Ru₃Ir₅ in I4̄m2, #119 by DFT (r2SCAN) → absorption of a small sphere in water (400 to 700 nm) 6.4 μm²/μm³, absorption of a small sphere in water (700 to 1350 nm) 2.0 μm²/μm³
La4Pd2In5 in P2/m by DFT (r2SCAN) → absorption of a small sphere in water (400 to 700 nm) 20 μm²/μm³, absorption of a small sphere in water (700 to 1350 nm) 5.7 μm²/μm³
CaPdSi in Pnma, #62 by DFT (r2SCAN) → absorption of a small sphere in water (400 to 700 nm) 26 μm²/μm³, absorption of a small sphere in water (700 to 1350 nm) 6.4 μm²/μm³
Pt₂GaSn in P6̄m2, #187 by DFT (r2SCAN) → absorption of a small sphere in water (400 to 700 nm) 17 μm²/μm³, absorption of a small sphere in water (700 to 1350 nm) 8.1 μm²/μm³
Mn₃Cu₄Ge₂ in P6̄2m, #189 by DFT (r2SCAN) → absorption of a small sphere in water (400 to 700 nm) 18 μm²/μm³, absorption of a small sphere in water (700 to 1350 nm) 4.6 μm²/μm³
MgZr₃Zn₄ in I4/mmm, #139 by DFT (r2SCAN) → absorption of a small sphere in water (400 to 700 nm) 13 μm²/μm³, absorption of a small sphere in water (700 to 1350 nm) 5.1 μm²/μm³
CaMg11Rh in C2/m by DFT (r2SCAN) → absorption of a small sphere in water (400 to 700 nm) 15 μm²/μm³, absorption of a small sphere in water (700 to 1350 nm) 3.1 μm²/μm³
Sr₂Ca₃Si₇ in P6̄2m, #189 by DFT (r2SCAN) → absorption of a small sphere in water (400 to 700 nm) 9.9 μm²/μm³, absorption of a small sphere in water (700 to 1350 nm) 7.5 μm²/μm³
ThCr2Si2-type KNi₂Se₂ by DFT (r2SCAN) → absorption of a small sphere in water (400 to 700 nm) 20 μm²/μm³, absorption of a small sphere in water (700 to 1350 nm) 9.8 μm²/μm³
La₂Pd₄InSi₃ in P4̄m2, #115 by DFT (r2SCAN) → absorption of a small sphere in water (400 to 700 nm) 26 μm²/μm³, absorption of a small sphere in water (700 to 1350 nm) 7.1 μm²/μm³
Y2Pd3 in Cmce by DFT (r2SCAN) → absorption of a small sphere in water (400 to 700 nm) 16 μm²/μm³, absorption of a small sphere in water (700 to 1350 nm) 6.9 μm²/μm³
La₂PSe in R3̄m, #166 by r2SCAN+rVV10 → absorption of a small sphere in water (400 to 700 nm) 8.2 μm²/μm³, absorption of a small sphere in water (700 to 1350 nm) 24 μm²/μm³
SrAg₈In₃ in R3m, #160 by DFT (r2SCAN) → absorption of a small sphere in water (400 to 700 nm) 19 μm²/μm³, absorption of a small sphere in water (700 to 1350 nm) 3.4 μm²/μm³
CaPtAs in P6̄m2, #187 by DFT (r2SCAN) → absorption of a small sphere in water (400 to 700 nm) 25 μm²/μm³, absorption of a small sphere in water (700 to 1350 nm) 6.3 μm²/μm³
Pd3InSb2 in P21/m by DFT (r2SCAN) → absorption of a small sphere in water (400 to 700 nm) 16 μm²/μm³, absorption of a small sphere in water (700 to 1350 nm) 4.3 μm²/μm³
Ir₃PdGa₄ in P4/mmm, #123 by DFT (r2SCAN) → absorption of a small sphere in water (400 to 700 nm) 18 μm²/μm³, absorption of a small sphere in water (700 to 1350 nm) 6.7 μm²/μm³
rock-salt ThC in Fm-3m by DFT (r2SCAN) → absorption of a small sphere in water (400 to 700 nm) 24 μm²/μm³, absorption of a small sphere in water (700 to 1350 nm) 8.0 μm²/μm³
HfZr5C4 in C2/m by DFT (r2SCAN) → absorption of a small sphere in water (400 to 700 nm) 16 μm²/μm³, absorption of a small sphere in water (700 to 1350 nm) 6.0 μm²/μm³
Sr₂CaAl in P4/mmm, #123 by DFT (r2SCAN) → absorption of a small sphere in water (400 to 700 nm) 49 μm²/μm³, absorption of a small sphere in water (700 to 1350 nm) 6.5 μm²/μm³
La3ZrAl8 in R3m by DFT (r2SCAN) → absorption of a small sphere in water (400 to 700 nm) 11 μm²/μm³, absorption of a small sphere in water (700 to 1350 nm) 3.7 μm²/μm³
ordered NbSe₀.₅S₁.₅ in R3̄m, #166 by r2SCAN+rVV10 → absorption of a small sphere in water (400 to 700 nm) 21 μm²/μm³, absorption of a small sphere in water (700 to 1350 nm) 7.5 μm²/μm³
BaPtBiSb in Cmcm, #63 by r2SCAN+rVV10 → absorption of a small sphere in water (400 to 700 nm) 21 μm²/μm³, absorption of a small sphere in water (700 to 1350 nm) 7.4 μm²/μm³
LiPd₃Ga in Cmcm, #63 by DFT (r2SCAN) → absorption of a small sphere in water (400 to 700 nm) 22 μm²/μm³, absorption of a small sphere in water (700 to 1350 nm) 4.7 μm²/μm³
Hf₁₀Sn₇ in P3̄1m, #162 by DFT (r2SCAN) → absorption of a small sphere in water (400 to 700 nm) 14 μm²/μm³, absorption of a small sphere in water (700 to 1350 nm) 5.6 μm²/μm³